DFT results

amorphous HfO2 with 6.7 OH per nm², Hf(NO3)4 adsorbed on a full inhibitor layer of aniline (bound by aniline + OH* → C6H6N* + H2O; 4.2 per nm²), less one molecule per cell,, 1.19 nm² cell, gas at 10 Pa
functional: transition-state theory on HSE06-D3(BJ)//r2SCAN+rVV10
remark: not checked against measurements; one patch of a glass that a learned potential made; with estimated vibrations
common logarithm of the fraction of sites occupied by the intact molecule at equilibrium at 250 °C, disregarding reactions: -7.2

Cu(111) (clean surface), bis(ethylcyclopentadienyl)ruthenium adsorbed on a full inhibitor layer of butylsilane (bound by SiH3(nBu) → SiC4H11* + ½ H2; 6.1 per nm²), lateral cell area 1.48 nm², under 10 Pa of gas
functional: transition-state theory on rev-vdW-DF2//r2SCAN+rVV10
remark: not checked against measurements; with estimated vibrations
common logarithm of the fraction of sites occupied by the intact molecule at equilibrium at 250 °C, disregarding reactions: -10.9